## Mo(110), with half a layer of O in threefold hollows (2×1), surface Mo atom (bonded to 2 O and 10 Mo, and to O of the adsorbate; 1.1 Å below the adsorbate-free surface's top heavy atom) beside intact adsorbed butanal, coverage 0.89 per nm²
RPBE ΔSCF on r2SCAN+rVV10 geometries results
remark: its lab check passed, but had no case like this
Fermi-referenced Mo 3d5/2 XPS binding energy calibrated to a single measured peak: 228.35 eV
Mo 3d5/2 relative binding energy (substrate line set to zero): 0.46 eV